Computed values

decomposition of surface-bound H2O2 to surface-bound OOH and H on Rh(111) with 9.9 coadsorbed CO per nm², slab area 1.01 × 10⁻¹⁴ cm² per cell | rev-vdW-DF2 (remark: this method missed its lab check on clean surfaces' barriers; the clean surface's value is doubtful) | transition-state energy relative to that on the clean surface, both referenced to the gas phase 0.51 eV
splitting of surface-bound AlI3 into surface-bound AlI2 and I on the Al/Sc-terminated (111) face of Al3Sc already carrying 8.6 adsorbed chlorine atoms per square nanometer, slab area 1.16 × 10⁻¹⁴ cm² per cell | optB88-vdW//rev-vdW-DF2 (remark: the same calculation in rev-vdW-DF2 missed its lab check on clean surfaces' barriers; the saddle has no imaginary mode on a rigid slab; it binds differently on the clean surface) | transition-state energy relative to that on the clean surface, both referenced to the gas phase 2.50 eV
elementary step (CH3)2NNH2* → CH3N(CH2)NH2* + H* over Mo(110) in the presence of 1.7 adsorbed PhEt molecules per nm², 1.75 nm² cell, PhEt: ethylbenzene | RPBE//rev-vdW-DF2 (remark: the search may have missed a lower arrangement of the layer; the clean surface's cell may differ in width) | transition-state energy relative to that on the clean surface, both referenced to the gas phase 0.55 eV
RuCl2(CO)3(ads) → RuCl2(CO)2(ads) + CO(ads) on the Al-terminated (100) surface of RuAl at a C2H5 precoverage of 3.7 nm⁻², slab area 1.07 × 10⁻¹⁴ cm² per cell | rev-vdW-DF2 (remark: this method missed its lab check on clean surfaces' barriers; it binds differently on the clean surface) | transition-state energy relative to that on the clean surface, both referenced to the gas phase 1.13 eV
the reaction CF3CHO* → CF3CO* + H* on Ir(111) precovered with 2.9 I per nm², 1.03 nm² cell | RPBE//rev-vdW-DF2 (remark: only an estimate, as no saddle converged; the clean surface's value is doubtful) | transition-state energy relative to that on the clean surface, both referenced to the gas phase 0.00 eV
the reaction Si2Cl6* → 2 SiCl3* on Ni/Si-terminated NiSi(111) precovered with 6.9 CO per nm², 1.16 nm² cell | RPBE//rev-vdW-DF2 (remark: the surface itself rearranges; only an estimate, as no saddle converged; the clean surface's value is doubtful; it binds differently on the clean surface) | transition-state energy relative to that on the clean surface, both referenced to the gas phase 3.05 eV
reaction (CH3)3CNH2* → CH3C(CH2)(CH3)NH2* + H* on Ru(0001) precovered with 1.3 DMBD per nm², 1.59 nm² cell, dmbd: 2,3-dimethylbutadiene | rev-vdW-DF2 (remark: this method missed its lab check on clean surfaces' barriers; the clean surface's cell may differ in width) | transition-state energy relative to that on the clean surface, both referenced to the gas phase 0.24 eV
the reaction NiCp(NO)* → Ni(cyclo[CCHCHCHCH])(NO)* + H* on Si-terminated NiSi2(111) precovered with 5.2 I per nm², 1.15 nm² cell | r2SCAN+rVV10//rev-vdW-DF2 (remark: the same calculation in rev-vdW-DF2 missed its lab check on clean surfaces' barriers; it binds differently on the clean surface) | transition-state energy relative to that on the clean surface, both referenced to the gas phase 0.86 eV
the reaction SiH4* + Cl* → SiH3* + HCl* on Si-terminated Mo3Si(110) precovered with 8.9 Cl per nm², 1.35 nm² cell | optB88-vdW//rev-vdW-DF2 (remark: the same calculation in rev-vdW-DF2 missed its lab check on clean surfaces' barriers; the layer rearranges into a higher form than its reference, and a lower one may exist; it binds differently on the clean surface) | transition-state energy relative to that on the clean surface, both referenced to the gas phase 3.23 eV
the reaction CoCp(CO)2* → Co(CO)2* + (Cp)* on Si-terminated CoSi2(111) precovered with 16.1 Si per nm², 1.49 nm² cell | optB88-vdW//rev-vdW-DF2 (remark: the same calculation in rev-vdW-DF2 missed its lab check on clean surfaces' barriers; DFT didn't follow the whole path; the clean surface's value is doubtful; it binds differently on the clean surface) | transition-state energy relative to that on the clean surface, both referenced to the gas phase 0.00 eV
bond scission in Al(CH3)2Cl* forming Al(CH3)2* + Cl* on Al-terminated θ-CuAl2(001) after preadsorption of 6.8 I atoms nm⁻², slab area 1.46 × 10⁻¹⁴ cm² per cell | r2SCAN+rVV10//rev-vdW-DF2 (remark: the same calculation in rev-vdW-DF2 missed its lab check on clean surfaces' barriers; the saddle has no imaginary mode on a rigid slab; the surface itself rearranges; it binds differently on the clean surface) | transition-state energy relative to that on the clean surface, both referenced to the gas phase 1.10 eV
reaction Al(CH3)3* → Al(CH3)2* + CH3* on Al/Co-terminated CoAl(110) precovered with 6.6 CH3 per nm², slab area 0.91 × 10⁻¹⁴ cm² per cell | RPBE//rev-vdW-DF2 (remark: the layer rearranges into a higher form than its reference, and a lower one may exist; only an estimate, as no saddle converged; it binds differently on the clean surface; DFT didn't follow the whole path; the clean surface's value is doubtful) | transition-state energy relative to that on the clean surface, both referenced to the gas phase 3.29 eV
the reaction RhF6* + H* → RhF5* + HF* on Si-terminated MnP-type RhSi(011) (axes b < a < c) precovered with 12.6 H per nm², 1.58 nm² cell | RPBE//rev-vdW-DF2 (remark: the layer rearranges into a higher form than its reference, and a lower one may exist; only an estimate, as no saddle converged; the clean surface's value is doubtful) | transition-state energy relative to that on the clean surface, both referenced to the gas phase 1.58 eV
bond scission SiH4* → SiH3* + H* on Ru/Si-terminated CsCl-structure RuSi(110) bearing 2.1 coadsorbed trimethylenemethane per nm², 0.97 nm² cell, tmm: trimethylenemethane | r2SCAN+rVV10//rev-vdW-DF2 (remark: the same calculation in rev-vdW-DF2 missed its lab check on clean surfaces' barriers; the clean surface's value is doubtful) | transition-state energy relative to that on the clean surface, both referenced to the gas phase -0.05 eV
fragmentation of surface-bound SiH3N(CH3)2 into N(CH3)2 and SiH3 adsorbates on Si-terminated NbSi2(10-12) after preadsorption of 6.5 × 10¹⁴ Br atoms/cm², slab area 1.53 × 10⁻¹⁴ cm² per cell | RPBE//rev-vdW-DF2 (remark: the surface itself rearranges; it binds differently on the clean surface) | transition-state energy relative to that on the clean surface, both referenced to the gas phase 3.28 eV
reaction Si2Cl6* → 2 SiCl3* on Co/Si-terminated CoSi(100) precovered with 0.6 iPr-dad per nm², 1.56 nm² cell, iPr-dad: 1,4-diisopropyl-1,4-diazabutadiene | optB88-vdW//rev-vdW-DF2 (remark: the same calculation in rev-vdW-DF2 missed its lab check on clean surfaces' barriers; the saddle is mainly another motion than the bond's breaking; the clean surface's cell may differ in width; further bonds break past the saddle) | transition-state energy relative to that on the clean surface, both referenced to the gas phase -0.13 eV
TaF5* → TaF4* + F* over Al-terminated Al3Ta(110) in the presence of 3.6 CH3CH(CH2)CH3 per nm², slab area 1.4 × 10⁻¹⁴ cm² per cell | optB88-vdW//rev-vdW-DF2 (remark: the same calculation in rev-vdW-DF2 missed its lab check on clean surfaces' barriers; the layer rearranges into a higher form than its reference, and a lower one may exist) | transition-state energy relative to that on the clean surface, both referenced to the gas phase 0.95 eV
reaction SiH2Cl2* → SiHCl2* + H* on Si-terminated PtSi(011) (axes b < a < c) precovered with 3.8 CH2CHCH2 per nm², slab area 1.58 × 10⁻¹⁴ cm² per cell | r2SCAN+rVV10//rev-vdW-DF2 (remark: the same calculation in rev-vdW-DF2 missed its lab check on clean surfaces' barriers; it binds differently on the clean surface) | transition-state energy relative to that on the clean surface, both referenced to the gas phase 0.49 eV
Ti(CH3)Cl3* → Ti(CH3)Cl2* + Cl* over Al-terminated Al3Ti(110) in the presence of 3.6 CH3CH(CH2)CH3 per nm², slab area 1.4 × 10⁻¹⁴ cm² per cell | optB88-vdW//rev-vdW-DF2 (remark: the same calculation in rev-vdW-DF2 missed its lab check on clean surfaces' barriers; the barrier may be too high, as the path starts above the reactants' lowest state; the clean surface was searched harder than the layer; DFT didn't follow the whole path; it binds differently on the clean surface) | transition-state energy relative to that on the clean surface, both referenced to the gas phase 2.01 eV
reaction Ni(CH2CHCH2)(Cp)* → Ni(cyclo[CCHCHCHCH])(CH2CHCH2)* + H* on Al/Ni-terminated NiAl(110) precovered with 22.4 Ni per nm², slab area 0.94 × 10⁻¹⁴ cm² per cell | rev-vdW-DF2 (remark: this method missed its lab check on clean surfaces' barriers; the barrier may be too high, as the path starts above the reactants' lowest state; only an estimate, as no saddle converged; it binds differently on the clean surface) | transition-state energy relative to that on the clean surface, both referenced to the gas phase -2.34 eV
the reaction SiCl4* → SiCl3* + Cl* on Si-terminated IrSi(011) (axes b < a < c) precovered with 10.2 P per nm², 1.57 nm² cell | rev-vdW-DF2 (remark: this method missed its lab check on clean surfaces' barriers; DFT didn't follow the whole path; it binds differently on the clean surface) | transition-state energy relative to that on the clean surface, both referenced to the gas phase -0.04 eV
WOCl4(ads) → WCl4(ads) + O(ads) on WSi2(112) (tetragonal, Si termination, H precoverage 7.2 nm⁻²), slab area 1.24 × 10⁻¹⁴ cm² per cell | rev-vdW-DF2 (remark: this method missed its lab check on clean surfaces' barriers; the layer rearranges into a higher form than its reference, and a lower one may exist; the clean surface was searched harder than the layer; DFT didn't follow the whole path; it binds differently on the clean surface) | transition-state energy relative to that on the clean surface, both referenced to the gas phase 1.14 eV
the reaction Mo(CO)6* → Mo(CO)5* + CO* on Si-terminated tetragonal MoSi2(112) precovered with 4.8 I per nm², 1.65 nm² cell | RPBE//rev-vdW-DF2 (remark: it binds differently on the clean surface) | transition-state energy relative to that on the clean surface, both referenced to the gas phase 0.38 eV
surface reaction Al(CH3)2Cl(ads) → Al(CH3)2(ads) + Cl(ads) on IrAl(110) (Al/Ir termination, Al precoverage 3.9 nm⁻²), slab area 1.02 × 10⁻¹⁴ cm² per cell | optB88-vdW//rev-vdW-DF2 (remark: the same calculation in rev-vdW-DF2 missed its lab check on clean surfaces' barriers; the clean surface's value is doubtful) | transition-state energy relative to that on the clean surface, both referenced to the gas phase -0.13 eV
Cl loss from adsorbed RhCl(CO)2 to give Rh(CO)2* and Cl* on the Al/Rh termination of RhAl(110) after preadsorption of 3.0 CH3CH(CH2)CH3/nm², slab area 1.01 × 10⁻¹⁴ cm² per cell | optB88-vdW//rev-vdW-DF2 (remark: the same calculation in rev-vdW-DF2 missed its lab check on clean surfaces' barriers; the clean surface's value is doubtful) | transition-state energy relative to that on the clean surface, both referenced to the gas phase 0.02 eV